Compound & Space group & Functional & Result \\
\hline
Ti4Ta2C3P3 & No. 15 & r2SCAN & Ti 3d partial density of states at the Fermi level per eV per Ti atom 0.52; Ta 5d partial density of states at the Fermi level per eV per Ta atom 0.39; C 2p partial density of states at the Fermi level per eV per C atom 0.059; P 3p partial density of states at the Fermi level per eV per P atom 0.11 \\
TiRhPt2 intermetallic & No. 123 & r2SCAN & Ti 3d partial density of states at the Fermi level per eV per Ti atom 0.19; Rh 4d partial density of states at the Fermi level per eV per Rh atom 0.99; Pt 5d partial density of states at the Fermi level per eV per Pt atom 0.64 \\
Rh2MnIn & Fm-3m & r2SCAN & Rh 4d partial density of states at the Fermi level per eV per Rh atom 0.44; Mn 3d partial density of states at the Fermi level per eV per Mn atom 0.18; In 5s partial density of states at the Fermi level per eV per In atom 0.032; In 5p partial density of states at the Fermi level per eV per In atom 0.15 \\
V2PdPt9 intermetallic & No. 123 & r2SCAN & V 3d partial density of states at the Fermi level per eV per V atom 1.19; Pd 4d partial density of states at the Fermi level per eV per Pd atom 0.67; Pt 5d partial density of states at the Fermi level per eV per Pt atom 0.84 \\
YMg14Ti & Pm & r2SCAN & Y 4d partial density of states at the Fermi level per eV per Y atom 1.10; Ti 3d partial density of states at the Fermi level per eV per Ti atom 1.08 \\
Nb3AsS3 & No. 176 & r2SCAN & Nb 4d partial density of states at the Fermi level per eV per Nb atom 0.55; As 4s partial density of states at the Fermi level per eV per As atom 0.003; As 4p partial density of states at the Fermi level per eV per As atom 0.14; S 3p partial density of states at the Fermi level per eV per S atom 0.12 \\
Ni5Rh2Pt2 intermetallic & No. 12 & r2SCAN & Ni 3d partial density of states at the Fermi level per eV per Ni atom 1.03; Rh 4d partial density of states at the Fermi level per eV per Rh atom 0.86; Pt 5d partial density of states at the Fermi level per eV per Pt atom 0.51 \\
strontium platinum zinc antimonide (Sr2Pt4ZnSb3) & No. 115 & r2SCAN & Sr 4d partial density of states at the Fermi level per eV per Sr atom 0.37; Pt 5d partial density of states at the Fermi level per eV per Pt atom 0.29; Zn 3d partial density of states at the Fermi level per eV per Zn atom 0.006; Sb 5s partial density of states at the Fermi level per eV per Sb atom 0.038; Sb 5p partial density of states at the Fermi level per eV per Sb atom 0.40 \\
Hf2Zr3Si4 & P21/c & r2SCAN & Hf 5d partial density of states at the Fermi level per eV per Hf atom 0.70; Zr 4d partial density of states at the Fermi level per eV per Zr atom 0.71; Si 3p partial density of states at the Fermi level per eV per Si atom 0.10 \\
hafnium manganese telluride (Hf6MnTe2) & No. 189 & r2SCAN & Hf 5d partial density of states at the Fermi level per eV per Hf atom 0.58; Mn 3d partial density of states at the Fermi level per eV per Mn atom 0.52; Te 5s partial density of states at the Fermi level per eV per Te atom 0.009; Te 5p partial density of states at the Fermi level per eV per Te atom 0.039 \\
HfTa2Se4S2 & No. 6 & r2SCAN+rVV10 & Hf 5d partial density of states at the Fermi level per eV per Hf atom 0.64; Ta 5d partial density of states at the Fermi level per eV per Ta atom 0.35; Se 4p partial density of states at the Fermi level per eV per Se atom 0.047; S 3p partial density of states at the Fermi level per eV per S atom 0.089 \\
TbAl4 intermetallic & No. 74 & r2SCAN & Tb 5d partial density of states at the Fermi level per eV per Tb atom 0.33; Al 3p partial density of states at the Fermi level per eV per Al atom 0.18 \\
Mn23B3C3 & No. 160 & r2SCAN & Mn 3d partial density of states at the Fermi level per eV per Mn atom 0.63; B 2p partial density of states at the Fermi level per eV per B atom 0.11; C 2p partial density of states at the Fermi level per eV per C atom 0.093 \\
YMnAl11 intermetallic & No. 12 & r2SCAN & Y 4d partial density of states at the Fermi level per eV per Y atom 0.62; Mn 3d partial density of states at the Fermi level per eV per Mn atom 0.79; Al 3p partial density of states at the Fermi level per eV per Al atom 0.22 \\
In8GaSn5 intermetallic & No. 82 & r2SCAN & In 5s partial density of states at the Fermi level per eV per In atom 0.13; In 5p partial density of states at the Fermi level per eV per In atom 0.34; Ga 4s partial density of states at the Fermi level per eV per Ga atom 0.095; Ga 4p partial density of states at the Fermi level per eV per Ga atom 0.45; Sn 5s partial density of states at the Fermi level per eV per Sn atom 0.079; Sn 5p partial density of states at the Fermi level per eV per Sn atom 0.57 \\
Ca2Si & P63/mmc & r2SCAN & Ca 3d partial density of states at the Fermi level per eV per Ca atom 0.065; Si 3p partial density of states at the Fermi level per eV per Si atom 0.030 \\
cesium mercury fluoride (CsHgF5) & No. 74 & r2SCAN & Hg 5d partial density of states at the Fermi level per eV per Hg atom 0.84; F 2p partial density of states at the Fermi level per eV per F atom 0.40 \\
yttrium copper palladium oxide (YCu3Pd4O12) & No. 204 & r2SCAN+U & Y 4d partial density of states at the Fermi level per eV per Y atom 0.010; Cu 3d partial density of states at the Fermi level per eV per Cu atom 0.050; Pd 4d partial density of states at the Fermi level per eV per Pd atom 0.58; O 2p partial density of states at the Fermi level per eV per O atom 0.15 \\
scandium nitride (Sc3N2) & No. 164 & r2SCAN & Sc 3d partial density of states at the Fermi level per eV per Sc atom 0.50; N 2p partial density of states at the Fermi level per eV per N atom 0.026 \\
magnesium palladium telluride (MgPd2Te) & No. 123 & r2SCAN & Pd 4d partial density of states at the Fermi level per eV per Pd atom 0.22; Te 5s partial density of states at the Fermi level per eV per Te atom 0.044; Te 5p partial density of states at the Fermi level per eV per Te atom 0.40 \\
yttrium tungsten silicide (Y2W3Si4) & No. 14 & r2SCAN & Y 4d partial density of states at the Fermi level per eV per Y atom 0.20; W 5d partial density of states at the Fermi level per eV per W atom 0.52; Si 3p partial density of states at the Fermi level per eV per Si atom 0.067 \\
ScHfZrRh & P4mm & r2SCAN & Sc 3d partial density of states at the Fermi level per eV per Sc atom 0.80; Hf 5d partial density of states at the Fermi level per eV per Hf atom 0.56; Zr 4d partial density of states at the Fermi level per eV per Zr atom 0.80; Rh 4d partial density of states at the Fermi level per eV per Rh atom 0.48 \\
LaNiZn3 & Cmcm & r2SCAN & La 5d partial density of states at the Fermi level per eV per La atom 1.01; La 4f partial density of states at the Fermi level per eV per La atom 0.11; Ni 3d partial density of states at the Fermi level per eV per Ni atom 0.51; Zn 3d partial density of states at the Fermi level per eV per Zn atom 0.009 \\
Sc3Ni2Zn9 & Immm & r2SCAN & Sc 3d partial density of states at the Fermi level per eV per Sc atom 1.35; Ni 3d partial density of states at the Fermi level per eV per Ni atom 0.67; Zn 3d partial density of states at the Fermi level per eV per Zn atom 0.014 \\
Zr4AgIn5 intermetallic & No. 123 & r2SCAN & Zr 4d partial density of states at the Fermi level per eV per Zr atom 0.91; Ag 4d partial density of states at the Fermi level per eV per Ag atom 0.045; In 5s partial density of states at the Fermi level per eV per In atom 0.040; In 5p partial density of states at the Fermi level per eV per In atom 0.21 \\
Mg3PdZn2 intermetallic & No. 65 & r2SCAN & Pd 4d partial density of states at the Fermi level per eV per Pd atom 0.13; Zn 3d partial density of states at the Fermi level per eV per Zn atom 0.004 \\
Pd3Pt3In intermetallic & No. 176 & r2SCAN & Pd 4d partial density of states at the Fermi level per eV per Pd atom 1.44; Pt 5d partial density of states at the Fermi level per eV per Pt atom 1.41; In 5s partial density of states at the Fermi level per eV per In atom 0.091; In 5p partial density of states at the Fermi level per eV per In atom 0.22 \\
BaRhPdSb2 & P4/nmm & r2SCAN & Ba 5d partial density of states at the Fermi level per eV per Ba atom 0.45; Rh 4d partial density of states at the Fermi level per eV per Rh atom 1.25; Pd 4d partial density of states at the Fermi level per eV per Pd atom 0.22; Sb 5s partial density of states at the Fermi level per eV per Sb atom 0.046; Sb 5p partial density of states at the Fermi level per eV per Sb atom 0.48 \\
vanadium iron boride (VFeB4) & No. 191 & r2SCAN & V 3d partial density of states at the Fermi level per eV per V atom 0.35; Fe 3d partial density of states at the Fermi level per eV per Fe atom 0.34; B 2p partial density of states at the Fermi level per eV per B atom 0.043 \\
Ti4Ir3 intermetallic & No. 2 & r2SCAN & Ti 3d partial density of states at the Fermi level per eV per Ti atom 0.66; Ir 5d partial density of states at the Fermi level per eV per Ir atom 0.22 \\
Y8CuAl3 & P63mc & r2SCAN & Y 4d partial density of states at the Fermi level per eV per Y atom 1.15; Cu 3d partial density of states at the Fermi level per eV per Cu atom 0.24; Al 3p partial density of states at the Fermi level per eV per Al atom 0.32 \\
manganese iron cobalt germanide (MnFeCoGe) & No. 216 & r2SCAN & Mn 3d partial density of states at the Fermi level per eV per Mn atom 1.29; Fe 3d partial density of states at the Fermi level per eV per Fe atom 0.64; Co 3d partial density of states at the Fermi level per eV per Co atom 0.97; Ge 4s partial density of states at the Fermi level per eV per Ge atom 0.038; Ge 4p partial density of states at the Fermi level per eV per Ge atom 0.23 \\